| crystal | symmetry | system | theory | remark | result |
|---|---|---|---|---|---|
| rutile titanium dioxide | - | point defect Ce_Ti, μi = μi(pure element) for every species | r2SCAN with HSE06 band edges | not checked against measurements | formation energy with Fermi level in mid gap 0.57 eV; most stable charge with Fermi level in mid gap 0.00 e |
| ZrO2 | P42/nmc | Cl on O's site, with the pure elements as reservoirs | rev-vdW-DF2 with HSE06 band edges | not checked against measurements | formation energy with Fermi level in mid gap 3.83 eV; most stable charge with Fermi level in mid gap 1 e |
| α-AlF3 | R-3c | interstitial Na, with the pure elements as reservoirs | rev-vdW-DF2 with HSE06 band edges | a lower state may be missing; not checked against measurements | formation energy with Fermi level in mid gap -1.90 eV; most stable charge with Fermi level in mid gap 1 e |
| cubic cadmium sulfide | F-43m, no. 216 | point defect P_i, μi = μi(pure element) for every species | r2SCAN with HSE06 band edges | a lower state may be missing; not checked against measurements | formation energy with Fermi level in mid gap 2.58 eV; most stable charge with Fermi level in mid gap 1 e |
| silicon carbodiimide nitride (Si2CN4) | Aea2, no. 41 | point defect F_N, Wyckoff site 8b, CN = 1 (C), d_avg = 1.21 Å, elemental reservoirs | rev-vdW-DF2 with HSE06 band edges | not converged with the cell's size; not checked against measurements | formation energy with Fermi level in mid gap -1.71 eV; most stable charge with Fermi level in mid gap 0.00 e |
| indium antimonide-I | - | point defect Zn_In, μi = μi(pure element) for every species | HSE06 | an unsure finite-size correction; not checked against measurements | formation energy with Fermi level in mid gap 0.40 eV; most stable charge with Fermi level in mid gap -1 e; formation energy with Fermi level at valence band top (charge -1) 0.58 eV |
| 2H-molybdenum disulfide | P63/mmc, no. 194 | point defect Er_Mo, μi = μi(pure element) for every species | HSE06 | a hybrid suits this metal reservoir poorly; the guest's 4f shell is frozen; not checked against measurements | formation energy with Fermi level in mid gap 0.46 eV; most stable charge with Fermi level in mid gap -1 e; formation energy with Fermi level at valence band top (charge -1) 1.18 eV; formation energy with Fermi level at valence band top (charge -2) 2.05 eV |
| 4H-silicon carbide | P63mc, no. 186 | point defect Co_i, μi = μi(pure element) for every species | rev-vdW-DF2 with HSE06 band edges | a lower state may be missing; not checked against measurements | formation energy with Fermi level in mid gap 4.52 eV; most stable charge with Fermi level in mid gap 0.00 e |
| tellurium-I | - | point defect As_i, μi = μi(pure element) for every species | rev-vdW-DF2 with HSE06 band edges | an unsure finite-size correction; a lower state may be missing; not checked against measurements | formation energy with Fermi level in mid gap 1.56 eV; most stable charge with Fermi level in mid gap 1 e |
| HZO (HfZrO4) | P-1, no. 2 | point defect Ti_Zr, chemically ordered alloy, elemental reservoirs (Δμi = 0 for all species) | r2SCAN with HSE06 band edges | not checked against measurements | formation energy with Fermi level in mid gap 1.72 eV; most stable charge with Fermi level in mid gap 0.00 e |
| HfO2 | Pca21 | interstitial Mo, with the pure elements as reservoirs | rev-vdW-DF2 with HSE06 band edges | a lower state may be missing; not checked against measurements | formation energy with Fermi level in mid gap 5.41 eV; most stable charge with Fermi level in mid gap 2 e |
| GaAl7N8 | Cm, no. 8 | point defect P_Ga, chemically ordered alloy, elemental reservoirs (Δμi = 0 for all species) | r2SCAN with HSE06 band edges | not checked against measurements | formation energy with Fermi level in mid gap 1.27 eV; most stable charge with Fermi level in mid gap 2 e |
| Ta3N5 | Cmcm | interstitial H, with the pure elements as reservoirs | r2SCAN with HSE06 band edges | a lower state may be missing; not checked against measurements | formation energy with Fermi level in mid gap -0.41 eV; most stable charge with Fermi level in mid gap 1 e |
| rhombohedral antimony telluride | - | point defect W_i, μi = μi(pure element) for every species | r2SCAN+rVV10 with HSE06 band edges | an unsure finite-size correction; a lower state may be missing; not checked against measurements | formation energy with Fermi level in mid gap 3.07 eV; most stable charge with Fermi level in mid gap 2 e |
| diamond-cubic Ge | Fd-3m | interstitial Fe, with the pure elements as reservoirs | r2SCAN with HSE06 band edges | an unsure finite-size correction; a lower state may be missing; not checked against measurements | formation energy with Fermi level in mid gap 2.53 eV; most stable charge with Fermi level in mid gap 1 e |
| PZT 50/50 (Pb2ZrTiO6) | R3m, no. 160 | point defect Hf_Pb, at the 3a Wyckoff position, CN = 9 (O), d_avg = 2.77 Å, Δμi = 0 for all exchanged species, referenced to the pure elements | HSE06 | a lower state may be missing; a hybrid suits this metal reservoir poorly; not checked against measurements | formation energy with Fermi level in mid gap -4.80 eV; most stable charge with Fermi level in mid gap 2 e; formation energy with Fermi level at valence band top (charge +2) -8.73 eV; formation energy with Fermi level at valence band top (charge +1) -5.68 eV |